Calculated properties

formula  case  theory  remark  Sb 3d5/2 binding energy (referenced to the vacuum level of the adsorbate-free surface, calibrated to one measured line) [eV]
β-Si3N4(0001) surface with 6.0 NH2 and 6.0 NH groups per nm²  Sb atom (in Cl2Sb; bonded to 2 Cl, and to N of the surface) of the adsorbed product of the step N-H* + SbCl3 → N-SbCl2* + HCl, θ = 0.67 nm⁻²  PBEsol ΔSCF on r²SCAN+rVV10 geometries  its lab check passed, but had no case like this; its calibration, in a metal, may not carry over; the product may have lower forms; less sure, as electrons probably drifted into a level that the hole pulls down  534.68
hydroxylated α-Al2O3(0001), with 15.3 bridging OH per nm²  Sb atom (in C4H10O2Sb; bonded to 2 O, and to O of the surface) of the adsorbed product of the step O-H* + Sb(OEt)3 → O-Sb(OEt)2* + EtOH, coverage 0.73 per nm²  r²SCAN ΔSCF on r²SCAN+rVV10 geometries  its lab check passed, but had no case like this; its calibration, in a metal, may not carry over; the product may have lower forms; less sure, as electrons probably drifted into a level that the hole pulls down  534.27